PBEsol gives rhombohedral TiKPCl [R3m, No. 160] (on the lattice of KTiPBr) a density of states N(E) averaged over approximately E$_{F}$ ± 0.2 eV of 0.516 states/eV per atom, a mean carrier speed at the Fermi energy of 0.903 10⁵ m/s, a spin polarization around the Fermi energy of 95.61 % and a largest atomic spin magnetic moment of 0.788 Bohr magnetons.

SCAN predicts that hexagonal Hf$_{2}$S [P6$_{3}$/mmc, No. 194] (-1.6% biaxial strain in the (0001) plane) has a density of states N(E) averaged over approximately E$_{F}$ ± 0.2 eV of 0.426 states/eV per atom.

PBE predicts that SiC [P-6m2] has a density of states N(E) averaged over approximately E$_{F}$ ± 0.2 eV of 0.290 states/eV per atom and a mean carrier speed at the Fermi energy of 10.69 10⁵ m/s.

PW91 gives rhombohedral Al$_{4}$NiCo$_{3}$ [R3, No. 146] a density of states N(E) averaged over approximately E$_{F}$ ± 0.2 eV of 0.737 states/eV per atom.

PBEsol predicts that bcc Nb has a density of states N(E) averaged over approximately E$_{F}$ ± 0.2 eV of 1.475 states/eV per atom, a mean carrier speed at the Fermi energy of 5.752 10⁵ m/s and a melting temperature of 2639 K. When it is measured, the melting point is 2477 °C (cubic).

r2SCAN gives tetragonal WVO$_{5}$ [I4mm, No. 107] a density of states N(E) averaged over approximately E$_{F}$ ± 0.2 eV of 0.319 states/eV per atom.

MS2 predicts that trigonal Pb$_{3}$Ge$_{5}$ [P3m1, No. 156] has a density of states N(E) averaged over approximately E$_{F}$ ± 0.2 eV of 0.148 states/eV per atom.

PBE predicts that orthorhombic Sn$_{2}$In$_{2}$Li$_{2}$Sb$_{3}$As [Fmm2, No. 42] has a density of states N(E) averaged over approximately E$_{F}$ ± 0.2 eV of 0.358 states/eV per atom.

PBEsol gives hexagonal PtLi [P-6m2, No. 187] a density of states N(E) averaged over approximately E$_{F}$ ± 0.2 eV of 0.301 states/eV per atom, a mean carrier speed at the Fermi energy of 8.601 10⁵ m/s, a directionally averaged bare plasma frequency of 6.870 eV, an unscreened plasma energy in the basal plane of 8.068 eV, a Drude plasma energy ħω_p along the c axis of 3.382 eV and a bulk resistivity × MFP, directional mean of 9.692 10⁻¹⁶ Ω m².

vdW-DF-cx predicts that trigonal VNbN$_{2}$ [P3m1, No. 156] (+2% uniaxial strain along [1-100]) (remark: doubtful: the average over energy may be far from the value at the Fermi level itself, and can even change the other way) has a density of states N(E) averaged over approximately E$_{F}$ ± 0.2 eV of 0.560 states/eV per atom.

LDA predicts that rhombohedral CuMgPBr [R3m, No. 160] (on the lattice of MgCuPCl) has a density of states N(E) averaged over approximately E$_{F}$ ± 0.2 eV of 0.288 states/eV per atom and a mean carrier speed at the Fermi energy of 5.783 10⁵ m/s.

PBEsol gives rhombohedral MoWTaN$_{3}$ [R3, No. 146] (+3% biaxial strain in the (0001) plane) (remark: doubtful: the average over energy may be far from the value at the Fermi level itself, and can even change the other way) a density of states N(E) averaged over approximately E$_{F}$ ± 0.2 eV of 0.505 states/eV per atom.

RPBE predicts that rhombohedral AlAg [R-3m, No. 166] (+2.4% biaxial strain in the (0001) plane) has a density of states N(E) averaged over approximately E$_{F}$ ± 0.2 eV of 0.381 states/eV per atom, a mean carrier speed at the Fermi energy of 10.37 10⁵ m/s, a strain energy of 8.632 meV per atom and an average in-plane stress (tensile positive) of 3.175 GPa.

RPBE gives tetragonal Pd$_{6}$FeMn [P4/mmm, No. 123] (-0.75% biaxial strain in the (001) plane) a density of states N(E) averaged over approximately E$_{F}$ ± 0.2 eV of 0.676 states/eV per atom, a spin polarization around the Fermi energy of -22.67 % and a largest atomic spin magnetic moment of 4.015 Bohr magnetons.

PBE predicts that monoclinic Cu$_{4}$AgPt [Pm, No. 6] (-0.5% biaxial strain in the (001) plane) has a density of states N(E) averaged over approximately E$_{F}$ ± 0.2 eV of 0.290 states/eV per atom.

PBEsol predicts that tetragonal SnGe$_{3}$ [P-4m2, No. 115] (+2% biaxial strain in the (110) plane) has a density of states N(E) averaged over approximately E$_{F}$ ± 0.2 eV of 0.067 states/eV per atom, a strain energy of 6.015 meV per atom and an average in-plane stress (tensile positive) of 1.886 GPa.

PBE predicts that monoclinic NiFe$_{3}$As$_{4}$ [Pm, No. 6] (remark: doubtful) has a density of states N(E) averaged over approximately E$_{F}$ ± 0.2 eV of 0.495 states/eV per atom.

PBE predicts that monoclinic AgMo$_{7}$ [C2/m, No. 12] has a density of states N(E) averaged over approximately E$_{F}$ ± 0.2 eV of 0.678 states/eV per atom.

revTPSS gives orthorhombic VNbO$_{4}$ [Cmmm, No. 65] (+2.25% uniaxial strain along [001], other dimensions held) a density of states N(E) averaged over approximately E$_{F}$ ± 0.2 eV of 0.512 states/eV per atom, a spin polarization around the Fermi energy of 93.91 % and a largest atomic spin magnetic moment of 1.733 Bohr magnetons.

revPBE gives hexagonal Ga$_{2}$Sr [P6/mmm, No. 191] a density of states N(E) averaged over approximately E$_{F}$ ± 0.2 eV of 0.451 states/eV per atom and a mean carrier speed at the Fermi energy of 5.311 10⁵ m/s.

optB88-vdW predicts that monoclinic V$_{2}$NiS$_{4}$ [C2/m, No. 12] (+1.12% shear strain between [100] and [010]) has a density of states N(E) averaged over approximately E$_{F}$ ± 0.2 eV of 0.758 states/eV per atom, a strain energy of 0.258 meV per atom and a shear stress component of 0.486 GPa.

PBEsol predicts that rhombohedral TaNb [R-3m, No. 166] (on the lattice of NbMo) has a density of states N(E) averaged over approximately E$_{F}$ ± 0.2 eV of 1.159 states/eV per atom.

PBEsol predicts that Mo3Ir3Ge2Si [P-6] has a density of states N(E) averaged over approximately E$_{F}$ ± 0.2 eV of 0.929 states/eV per atom.

PBE predicts that YRe2SiC [Cmcm] has a density of states N(E) averaged over approximately E$_{F}$ ± 0.2 eV of 0.447 states/eV per atom.